Calculated properties

initially bare amorphous HfO2, then modified (O replaced by 2 F: 0.8 per nm²), recoil ejection of Hf from the surface, kick along the outward normal to the Hf atom, which has 5 Hf-O and 1 Hf-F bonds to the surface and lies 1.08 Å below the highest atom, 1.19 nm² cell at 0 K by r2SCAN molecular dynamics (remark: not checked against measurements; a learned potential made the glass) => estimated outward translational kinetic energy of emitted HfFO2 far from the surface, given a recoil of 19.77 eV 0.58 eV, estimated outward translational kinetic energy of emitted HfFO2 far from the surface, given a recoil of 20.86 eV 1.62 eV, estimated outward translational kinetic energy of emitted HfFO2 far from the surface, given a recoil of 34.77 eV 16.24 eV